Calculated properties

Formula; System; Theory; Remark; Segregation energy from substitutional solution in the NiSi bulk (negative when the solute is bound) [eV]
MnP-type NiSi with Sb substituted on Si sites at the (101) twin boundary; substituting for Si 0.3 Å from the boundary plane, one solute atom per 1.01 nm²; DFT-r2SCAN; not checked against measurements; -0.77